{"formula": "amorphous In-Ga-Zn oxide (In:Ga:Zn = 1:4:1)", "case": "O atom (of a hydroxyl; neighbours Ga at 1.94 Å (which has 4 O), Zn at 2.04 Å (4 O); H at 0.970 Å; 0.97 Å from the defect) at interstitial H (charge +1; as a hydroxyl; nearest metals Ga at 2.5 Å, Zn at 2.5 Å, In at 3.0 Å, Ga at 3.4 Å and In at 3.4 Å)", "xc": "r²SCAN ΔSCF", "remark": "a learned potential made the glass; without the cell's charged background, about 0.2 eV higher per unit of positive charge", "O 1s binding energy relative to the average for oxygen in the defect-free film [eV]": 1.79}
{"formula": "substrate-free ultrathin HfO2 film (polar orthorhombic Pmn21 parent phase, (011) orientation, 5 cation layers)", "case": "indexed on a 3.4 × 5.1 × 3.8 Å cell, 1×2 cell, with 1 × (O²⁻ added on the positive face and O²⁻ taken off on the negative face) per 87 Å² cell", "xc": "r²SCAN+rVV10", "remark": "not checked against measurements; it may have no barrier to the lower form; only metastable", "average bond length in cation layer 1 from the positive polar surface [Å]": 2.130, "average bond length in cation layer 2 from the positive polar surface [Å]": 2.117, "average bond length in cation layer 3 from the positive polar surface [Å]": 2.127, "average bond length in cation layer 4 from the positive polar surface [Å]": 2.132, "average bond length in cation layer 5 from the positive polar surface [Å]": 2.101}
{"formula": "bixbyite diindium trioxide", "sg": "Ia-3", "case": "N interstitial defect, charge +3, C2 symmetry, local vibrational mode: the 3rd highest of 3", "xc": "r2SCAN meta-GGA", "remark": "its lab check passed, but had no case like this", "harm. freq. [1/cm]": 867, "ν̃_harm (¹⁴N → ¹⁵N at the defect's N) [1/cm]": 863}
{"formula": "a-TiO2 slab with 4.1 surface OH per nm²", "case": "MoO2Cl2 adsorbed on a full inhibitor layer of ethanol (bound by EtOH + OH* → C2H5O* + H2O; 4.1 per nm²), 1.46 nm² periodic slab model", "xc": "transition-state theory on r²SCAN+rVV10", "remark": "not checked against measurements; one patch of a glass that a learned potential made; with estimated vibrations", "Arrhenius activation energy of molecular desorption at 400 °C [eV]": 1.08, "log10 of the desorption prefactor of the molecularly adsorbed species in s⁻¹ at 400 °C": 17.9, "log10 of the rate constant for non-dissociative desorption in s⁻¹ at 250 °C": 7.4, "log10 of the rate constant for non-dissociative desorption in s⁻¹ at 400 °C": 9.8, "log10 of the rate constant for non-dissociative desorption in s⁻¹ at 550 °C": 11.2}
{"formula": "a-SiO2 slab with 4.1 surface OH per nm²", "case": "reaction [C2H3O2]* + Ru(EtCp)(NC4H4) → EtCp* + [C2H3O2]Ru(NC4H4) (Ru(EtCp)(NC4H4) = (ethylcyclopentadienyl)(pyrrolyl)ruthenium) at a full inhibitor layer of acetic acid (bound by AcOH + OH* → C2H3O2* + H2O; 3.4 per nm²), 1.45 nm² slab cell, gas phase at 10 Pa", "xc": "transition-state theory on optB88-vdW//r²SCAN+rVV10", "remark": "not checked against measurements; a higher saddle may lie on the way; from a constrained structure, not a true saddle; one patch of a glass that a learned potential made; the by-product is still bonded; the slab has a lower form; with estimated vibrations", "log10(net TOF / s⁻¹) at 150 °C, without competing reactions": -25.2, "log10(net TOF / s⁻¹) at 250 °C, without competing reactions": -19.9, "log10(net TOF / s⁻¹) at 350 °C, without competing reactions": -16.6}
{"formula": "Mo_Se–V_Se complex with the vacancy across the layer in free-standing monolayer 2H-MoSe2", "xc": "dielectric-dependent range-separated hybrid r²SCAN", "favored charge state with the Fermi energy at the gap centre [e]": 0.00, "stable charge state, max. [e]": 1, "lowest stable charge state [e]": -1}
{"formula": "isolated neutral Ge–La atom pair", "case": "lowest-energy state found, classical scattering from the repulsive branch, as a function of c.m. collision energy", "xc": "scalar-relativistic PBE0", "remark": "not checked against measurements", "cross section for momentum transfer at an energy of 100 eV [Å²]": 5.05, "cross section for momentum transfer at an energy of 300 eV [Å²]": 3.11, "cross section for momentum transfer at an energy of 1000 eV [Å²]": 1.71, "cross section for momentum transfer at an energy of 3000 eV [Å²]": 0.901}
{"formula": "non-crystalline Nb2O5", "case": "reaction Nb-O + H2O → Nb-OH + H-O of one molecule with one Nb-O bond, one site chosen for a low-lying TS, d(Nb–O) = 1.88 Å, ∠Nb–O–Nb = 99°, 5 O on the attacked Nb, 2 Nb on the leaving O", "xc": "r²SCAN+rVV10", "remark": "a learned potential made the glass; other bonds change too; the molecule splits at another bond first; the attacked bond doesn't fully break", "ΔE_ZPE for the reaction (starting from the free gas and the empty glass) [eV]": 0.14}
{"formula": "(2×2) phase of fcc-site O on Ir(111) at 1/4 ML coverage", "case": "I atom (bonded to Hf, and to 3 Ir of the surface) of intact adsorbed HfI4, surface coverage 0.98 nm⁻²", "xc": "PBEsol ΔSCF on r²SCAN+rVV10 geometries", "remark": "its lab check passed, but had no case like this; partly dissociated, with a bond stretched by over 18%; at best metastable, as a reacted form is lower; a bond of the surface opens", "iodine 3d5/2 electron binding energy below the Fermi level after calibration against a single experimental peak [eV]": 619.77}
{"formula": "gallium mononitride (GaN)", "sg": "P63mc", "case": "hexagonal wurtzite, hydrostatic pressure held at 4 GPa, stretched along [0001], other stresses kept at their hydrostatic values, stress and strain zeroed after pressurization", "xc": "r2SCAN meta-GGA", "stiffness of the softest long-wavelength acoustic mode at a tensile strain of 12.5% [GPa]": 57.2}
{"formula": "gaseous GeClBr3", "case": "name: tribromochlorogermane", "xc": "ωB97M-V without VV10//ωB97X-D3(BJ)", "remark": "not checked against measurements", "mean electronic polarisability at zero frequency [Å³]": 16.1}
{"formula": "Cu2O(100) with 5.6 bridging OH per nm² (a model of copper's native oxide)", "case": "reaction Hf(NEtMe)4 → Hf(NEtMe)3* + NEtMe* (with further changes of bonds; Hf(NEtMe)4 = tetrakis(ethylmethylamido)hafnium), 1.43 nm² cell, gas at 10 Pa", "xc": "transition-state theory on optB88-vdW//r²SCAN+rVV10", "remark": "r2SCAN+rVV10 missed its lab check on sticking probabilities; a higher saddle may lie on the way; an unconfirmed saddle; from a constrained structure, not a true saddle; with estimated vibrations", "log10(k/s⁻¹) from the adsorbed state at 250 °C": 7.4}